Calculated properties

r2SCAN+rVV10 on rev-vdW-DF2 geometries gives an ordered monolayer of the carboxylic acid C5H10O2 (R-COOH → RCOO* + H*, R = butyl, H* on a surface anion) on bare rutile TiO2(110) (3.49 molecules per nm², 2 per cell) (remark: this kind of calculation missed its lab check; sensitive to the slab's thickness; such changes were mostly too negative; protons moved, so the layer isn't quite the equation's product) a surface-dipole contribution to the work function change on coating (vacuum-level step, no band bending) of -1.82 eV. DFT-r2SCAN predicts that a Ga atom (bonded to 5 O; 3.12 Å from the defect) at interstitial H (charge -1; as a hydroxyl; nearest metals Zn at 2.4 Å, Ga at 2.5 Å, Zn at 2.6 Å, Ga at 2.6 Å and In at 3.1 Å) in amorphous phase of In-Ga-Zn-O with 1:4:1 cation stoichiometry (remark: such values missed their lab check; a learned potential made the glass; metals trap two of the electrons, and in HSE06 such forms are almost never as stable as charge +1; includes a lasting rearrangement of the glass) has a ⁷¹Ga quadrupole coupling constant (C_Q) of -13.0 MHz and a quadrupolar asymmetry parameter η_Q of 0.87. DFT-r2SCAN predicts that Ni migration by the vacancy mechanism in Ti2AlC (P63/mmc) (on Al's site, paired with a vacancy of Al) (remark: this method missed its lab check; a lower path may be missing; diffusion in real samples may be far faster) has an activation energy of diffusion with equilibrium vacancies, referenced to bulk Al of 3.77 eV. r2SCAN+rVV10 predicts that In_5/SiO2(101) (α-cristobalite, 2.4 OSiMe3 nm⁻², 2.4 OH nm⁻²) (remark: this method missed its lab check; reactions weren't searched for, so a lower one may exist) has an energy of the surface-bond-breaking configuration relative to the lowest-energy intact configuration of -0.16 eV. DFT-HSE06 predicts that a Si–N defect pair (Si_Al–N_i) in wurtzite aluminium nitride (P63mc) (charge +1, spin 1/2, about Cs symmetry, nucleus: Al with 5 N at 1.90 to 2.17 Å, 2.17 Å from the atom with the most spin) (remark: the isotropic part lacks core polarization) has a ²⁷Al principal hyperfine constant A_ii (smallest in magnitude) of -5.27 MHz, a ²⁷Al principal hyperfine constant A_ii (middle in magnitude) of -6.77 MHz and a largest-magnitude principal value of the ²⁷Al hyperfine tensor of -6.80 MHz. PBEsol ΔSCF on r2SCAN+rVV10 geometries gives a surface Al atom (bonded to 3 O, and to Cl of the adsorbate; 0.3 Å below the adsorbate-free surface's top heavy atom) beside intact adsorbed SiH2Cl2 on clean amorphous Al2O3 (coverage 0.90 × 10¹⁴ cm⁻²) (remark: its lab check passed, but had no case like this; one small patch, and a learned potential made the glass; its calibration, in a metal, may not carry over; at best metastable, as a reacted form is lower) an E_B(Al 2p3/2) (adsorbate-free surface E_vac = 0, calibrated to one experimental line) of 79.50 eV. DFT-r2SCAN gives P_Ga at the Ga core of the 30° Shockley partial dislocation in GaAs (gallium monoarsenide) (F-43m) (Burgers vector 1/6⟨112⟩, line along ⟨110⟩, glide plane (111), core structure: glide set, with its core atoms paired along the line, one defect per 16.0 Å of line) (remark: this method missed its lab check in Si; includes the potential of a charged line, which depends on the cell) a segregation energy to the dislocation with E_F at VBM + 0.18 eV, sign chosen so that positive means attraction of 1.63 eV and a segregation energy to the dislocation with E_F at VBM + 0.88 eV, sign chosen so that positive means attraction of 1.42 eV. DD-PBE0 on HSE06 geometries gives Nb on Si's site in 4H-SiC (P63mc) (4H polytype, charge -1, spin 1, on the quasi-cubic site of Si, about C3v symmetry, nucleus: Nb with 5 C at 2.08 to 2.78 Å, part of the defect and with the most spin) a Voronoi atomic spin population ρ of 1.231 electrons. DFT-r2SCAN predicts that Ga on Si's site next to P on Ge's site in zinc-blende SiGe (F-43m) (an ordered alloy, charge 0) (remark: such values missed their lab check; one k-point can split like atoms by about 0.3 eV) has a ΔE_B(Si 2p) relative to the perfect crystal (initial state, mean of 3 atoms 3.0 Å from the defect centre) of 0.47 eV, a ΔE_B(Ge 2p) relative to the perfect crystal (initial state, mean of 3 atoms 3.1 Å from the defect centre) of -0.33 eV, a ΔE_B(Ge 2p) relative to the perfect crystal (initial state, mean of 5 atoms 4.1 Å from the defect centre) of 0.10 eV and a ΔE_B(Ge 2p) relative to the perfect crystal (initial state, mean of 3 atoms 4.9 Å from the defect centre) of 0.09 eV. HSE06 on r2SCAN geometries gives an O atom (bonded to 1 Ga and 2 Zn; 2.84 Å from the defect) at an O vacancy (charge +2; the missing O was bonded to 2 Ga and 1 Zn; nearest metals Zn at 2.2 Å, Ga at 2.9 Å, Ga at 3.4 Å, Ga at 3.4 Å and Zn at 3.4 Å) in amorphous Ga-Zn-O with Ga:Zn = 2:1 (remark: such values missed their lab check; a learned potential made the glass; includes a lasting rearrangement of the glass) a ¹⁷O quadrupole coupling C_Q (eQV_zz/h) of 4.82 MHz. ωB97M-V/C-PCM//B3LYP-D4 predicts that the aqueous oxidation of the Si-Si bond of SiH3-SiH3 (a cluster model of silicon) by Cl2 (3 further explicit waters, etchant at 1 mol/L, one-step oxidation) (remark: this method missed its lab check) has a Gibbs free energy of the reactant complex relative to the separated reactants at 25 °C of 35.2 kJ/mol, a Gibbs energy of the transition state relative to the separated reactants (Si-O forms, Si-Cl forms, Si-Si breaks, Cl-Cl breaks and 2 H transfers, 25 °C) of 101.3 kJ/mol and a Gibbs free energy of the product complex relative to the separated reactants at 25 °C of -354.1 kJ/mol. r2SCAN molecular dynamics predicts that the recoil ejection of Ga from the surface of reconstructed adsorbate-free β-Ga2O3(010) (Ga recoil of 20.55 eV, one trajectory, polar 50° from the outward normal, azimuth random among open directions, Ga 0.29 Å below the topmost atom with 4 bonds to surface O atoms, 1.37 nm² cell, 0 K) has a force pulling the Ga atom back toward the surface at 97.96 fs of 0.92 eV/Å, a force pulling the Ga atom back toward the surface at 117.53 fs of 0.75 eV/Å and a force pulling the Ga atom back toward the surface at 139.33 fs of 0.45 eV/Å. DFT-r2SCAN predicts that interstitial Ag (Ag_i) diffusion in MoP (molybdenum monophosphide) (P-6m2) has a Bader charge on Ag at the saddle point of -0.23 e, a magnetic moment of Ag at the transition state of 0 μ_B, a relaxation volume at the saddle point of 20.7 Å3, a nearest silver-phosphorus distance at the transition state of 2.28 Å and a nearest silver-molybdenum distance at the transition state of 2.48 Å. all-electron r2SCAN ΔSCF on r2SCAN+rVV10 geometries gives an N atom (bonded to C and Si; one of 4 alike) of gaseous tetrakis(isocyanato)silane (Si(NCO)4) (molecule in isolation) a ΔBE(N 1s) vs. gas-phase NH3 (reference N bonded to 3 H) of 0.48 eV. HISS predicts that Si dangling bond with two Si and one O back bonds near the Si(001)/HfSiO4 interface (0.6 Å into the Si from interface 2, the lower (001) face of Si against HfSiO4, total charge 0, reaction: Si• + HCl → Si-Cl + H) (remark: one path at one site in one model; the released atom ends up bonded, not free; an end point may not be fully relaxed; the path dips below its end; not checked against measurements) has a final-state energy relative to the isolated neutral dangling bond and gas-phase HCl of 0.55 eV. optB88-vdW//rev-vdW-DF2 gives the decomposition of WOF* to WF* + O* over silicon-terminated tetragonal WSi2(112) with preadsorbed fluorine (9.6 atoms/nm²) (cell cross-section 1.24 nm^2) (remark: the same calculation in rev-vdW-DF2 missed its lab check on clean surfaces' barriers; the surface itself rearranges; the barrier may be too high, as the path starts above the reactants' lowest state; may include a further rebuilding of the surface) an activation barrier for the back reaction starting from separately adsorbed products of 1.42 eV. r2SCAN on r2SCAN+rVV10 geometries predicts that the reaction Mg-O + HF → Mg-F + H-O of one molecule with one Mg-O bond in amorphous CaMgSi2O6 (at one 2.14 Å bond picked as typical, with the attacked Mg bonded to 4 O, and the leaving O to 1 Si and 3 Mg at angles of 88°, 116° and 133° to the bond) (remark: the same calculation in r2SCAN+rVV10 missed its lab check on reaction energies; a learned potential made the glass; other bonds change too; the search is unsure in glasses with a metal; the molecule falls apart with no barrier) has an energy of the product minus that of the free molecule plus the empty glass of -0.74 eV. transition-state theory with Eckart tunneling on ωB97M-V//ωB97X-D3(BJ) predicts that the gas-phase ligand exchange TiCpCl3 + AlCl3 → TiCl4 + AlCpCl2 (remark: not checked against measurements) has a log10(k_∞/cm³ molecule⁻¹ s⁻¹) at 100 °C of -29.4, a log10(k_∞/cm³ molecule⁻¹ s⁻¹) at 200 °C of -26.6, a log10(k_∞/cm³ molecule⁻¹ s⁻¹) at 300 °C of -24.7 and a log10(k_∞/cm³ molecule⁻¹ s⁻¹) at 400 °C of -23.4. LAK on r2SCAN geometries predicts that an O atom (bonded to 2 In and 2 Ga at 1.90 to 2.32 Å) in amorphous In-Ga-O with In:Ga = 1:5 (defect-free, melt-quenched sample 4) (remark: such values missed their lab check; a learned potential made the glass) has a ¹⁷O quadrupole coupling C_Q (eQV_zz/h) of 2.15 MHz. optB86b-vdW on r2SCAN geometries gives Ca diffusion via vacancies in Ru (elemental ruthenium) (P63/mmc) (on the Ru sublattice, in a pair with one Ru vacancy) (remark: not checked against measurements) an E_m (3D) of 2.27 eV and a binding energy of the solute–vacancy pair (positive values mean binding) of 0.84 eV. DFT-r2SCAN gives C substituting for Si at the coincidence interface of tetragonal MoSi2(110) with N-terminated TiN(111) (one solute atom per 0.71 nm², matched at 4:9 surface cells, rotated by 0.1°, TiN strained by 0.9% and 0.6%) (remark: not checked against measurements; an idealized interface, with no sites tried inside the TiN; the fracture surfaces are metastable) a fracture-surface segregation energy of a substitutional solute relative to bulk MoSi2, solute on the MoSi2 side (negative if bound) of -2.63 eV. DD-r2SCAN gives an Au–Ga defect pair (Au_Si–Ga_Si) in elemental silicon-I (M_tot = 1 μ_B at q = +1, M_tot = 2 μ_B at q = 0) (remark: the spin is unsure; such barriers missed their lab check, and real ones can be far lower) a Marcus barrier for hole capture in charge state 0 of 0.05 eV. r2SCAN + T-matrix predicts that interstitial B in MgO (magnesium monoxide) (Fm-3m) (q = +3) (remark: not checked against measurements; the defect's scattering is probably a little low; a charged defect's resonance can depend on the cell's size) has a lowest resonant phonon-scattering frequency, sharp or broad, from the scattering phase shifts of 4.9 THz. DFT-r2SCAN predicts that an O vacancy holding one H in amorphous InGaZnO4 of low density (4.75 g/cm³) (charge 0, with H bonded to In at 1.79 Å, In at 2.16 Å, and 2.80 Å from the nearest O) (remark: a learned potential made the glass) has a Bader charge on H of -0.44 e. r2SCAN on r2SCAN+rVV10 geometries predicts that a C atom (bonded to 3 H and C; one of 4 alike) of intact adsorbed SiH2(NEt2)2 on bare (110)-oriented molybdenum surface (coverage 0.65 × 10¹⁴ cm⁻²) (remark: at best metastable, as a reacted form is lower) has a ground-state QTAIM charge of C of 0.03 e, a C Bader charge (core-hole state, incl. hole charge) of -1.12 e, an adsorbate Bader electron gain in the core-hole state (overstates charge transfer) of 0.44 and a CLS_max − CLS_min for C 1s over like atoms (initial state) of 0.15 eV. rev-vdW-DF2 predicts that an ordered monolayer of the phosphonic acid C11H23O3P (R-PO(OH)2 → RPO3H* + ½ H2, R = undec-10-enyl) on bare Ni(111) (4.81 molecules per nm², 1 per cell) (remark: this kind of calculation missed its lab check; such changes were mostly too negative) has a work function change upon coating of -0.93 eV. r2SCAN-D4/SMD//B3LYP-D4 gives solution-phase oxidation of the Ge-Ge linkage of Ge(GeH3)2(OH)-GeH3 (a molecular cluster representing germanium) by CH3C(O)OOH together with HF in water (1 mol dm⁻³ preassociated etchant, 3 further water molecules treated explicitly, oxidation in more than one elementary step) (remark: this method missed its lab check) a Gibbs free energy of the reactant complex relative to the separated reactants at 25 °C of 10.2 kJ/mol, a ΔG_IM relative to the sum of the isolated reactants (adduct intermediate, T = 25 °C) of 24.0 kJ/mol, a TS2 Gibbs energy relative to the reactant asymptote, 2 Ge-O bonds forming, Ge-Ge breaking and O-O breaking, 25 °C of 62.8 kJ/mol and a Gibbs free energy of the product complex relative to the separated reactants at 25 °C of -352.2 kJ/mol. DFT-HSE06 predicts that interstitial Mo in c-boron nitride (in the most stable geometry along its diffusion pathway) (remark: a rival form or path lies close; not checked against measurements) has a charge-state +2 relaxation volume, Fermi level pinned to the valence band edge of 24.0 Å3 and a relaxation volume ΔV_rel of the +2 charge state, Fermi energy at the conduction band edge of 25.0 Å3. PBEsol ΔSCF on r2SCAN+rVV10 geometries predicts that a C atom (in C7H5CoO2; bonded to O and Co) of reacted CoCp(CO)2 (turned into C7H7CoNO2 (with NH2 from the slab, on Hf)) on aminated m-HfO2(001) with 3.8 bridging NH2/nm² and 3.8 bridging OH/nm² (coverage 0.95 × 10¹⁴ cm⁻²) (remark: not checked against measurements; the surface is metastable, as it has a lower form; other products may be lower; less sure, as electrons probably drifted into a level that the hole pulls down) has a core-level C 1s binding-energy shift (relative to C bonded to O and Co in gaseous CoCp(CO)2) of -2.26 eV. LAK on r2SCAN geometries predicts that an O atom (bonded to 1 In, 1 Ga and 1 Zn at 1.83 to 2.08 Å) in amorphous phase of In-Ga-Zn-O with 3:1:1 cation stoichiometry (defect-free, melt-quenched sample 8) (remark: such values missed their lab check; a learned potential made the glass) has a ¹⁷O quadrupole coupling C_Q (eQV_zz/h) of 4.45 MHz. DFT-HSE06 gives a Si–Y defect pair (Si_Hf–Y_Hf) in zircon-type hafnium(IV) silicate (charge 0, spin 1/2, about Cs symmetry, nucleus: Hf with 8 O at 2.08 to 2.29 Å, 4.13 Å from the atom with the most spin) (remark: a lower, rearranged state exists; the isotropic part lacks core polarization) a ¹⁷⁷Hf A-tensor eigenvalue of smallest magnitude of -1.27 MHz, a principal component of A(¹⁷⁷Hf) with the second-largest magnitude of -1.67 MHz and a ¹⁷⁷Hf HFC principal value A_ii (greatest in magnitude) of -1.78 MHz. DLPNO-CCSD(T)/CBS//B3LYP-D4 plus ωB97M-V/SMD solvation gives the acid hydrolysis of the Si–Si bond in the silicon cluster model SiHF2-SiH3 by H3O⁺ in aqueous solution (3 additional explicit water molecules, 1 M etchant, associative mechanism) (remark: this method missed its lab check; probably too high, as the hydronium must stay beside the bond) a ΔG‡ at 25 °C (maximum rise in G from the reactants or any prior minimum) of 164.9 kJ/mol and a decadic logarithm of the Eyring–Polanyi rate per bond in s⁻¹ at 25 °C with etchant at 1 mol dm⁻³ of -16.1.